First-principles data

Q: What does DFT-r2SCAN give for Ta8Fe (I4/mmm)?
A: The bulk modulus B is 193 GPa.

Task: estimate the r2SCAN+rVV10 result for RbCd2Cl5 (Cmcm).
Answer: bulk modulus B 28 GPa

Task: estimate the DFT-r2SCAN result for Cu8ScGa7O16 (C2/m).
Answer: bulk modulus B 170 GPa

Q: What does r2SCAN+D4 give for Cd5OS4 (I-4)?
A: The bulk modulus B is 70 GPa.

Q: What does r2SCAN+rVV10 give for ScInS3 (Cmc2_1)?
A: The bulk modulus B is 40 GPa.

Q: What does DFT-r2SCAN give for Ag3SnP7 (P2_1/m)?
A: The bulk modulus B is 73 GPa.

Task: estimate the r2SCAN+rVV10 result for SrErF5 (C2/c).
Answer: bulk modulus B 92 GPa

Task: estimate the r2SCAN+rVV10 result for MgCdZn2O4 (I-42m).
Answer: bulk modulus B 134 GPa

Task: estimate the DFT-r2SCAN result for Cu2InBSe4 (I-4).
Answer: bulk modulus B 75 GPa

Task: estimate the DFT-r2SCAN result for UPtZn (Pnma).
Answer: bulk modulus B 108 GPa

Task: estimate the r2SCAN+U result for YSc7Cr8Te8O48 (P-1).
Answer: bulk modulus B 176 GPa

Task: estimate the r2SCAN+U result for CuTaO3 (C2/m).
Answer: bulk modulus B 63 GPa

Q: What does r2SCAN+rVV10 give for YSeI (Pmmn)?
A: The bulk modulus B is 21 GPa.

Q: What does DFT-r2SCAN give for UIrGe2 (Immm)?
A: The bulk modulus B is 134 GPa.

Task: estimate the DFT-r2SCAN result for V4CrRu (P3m1).
Answer: bulk modulus B 238 GPa

Task: estimate the DFT-r2SCAN result for perovskite gadolinium indate.
Answer: bulk modulus B 165 GPa

Q: What does DFT-r2SCAN give for Ba4PbO6 (R-3c)?
A: The bulk modulus B is 80 GPa.

Q: What does r2SCAN+rVV10 give for Ca2Pd3Cu (R-3m)?
A: The bulk modulus B is 102 GPa.

Q: What does r2SCAN+rVV10 give for Sc5Se6 (C2/m)?
A: The bulk modulus B is 75 GPa.

Task: estimate the DFT-r2SCAN result for Y3IrO6 (R-3).
Answer: bulk modulus B 104 GPa

Q: What does DFT-PBEsol give for Y6Pd2Zn (Immm)?
A: The bulk modulus B is 62 GPa.

Q: What does r2SCAN+rVV10 give for La10Pb3Sb3 (P-62m)?
A: The bulk modulus B is 50 GPa.

Q: What does r2SCAN+rVV10 give for Mg3Ga2Se6 (P1)?
A: The bulk modulus B is 39 GPa.

Q: What does r2SCAN+rVV10 give for YNbSi (P4/nmm)?
A: The bulk modulus B is 109 GPa.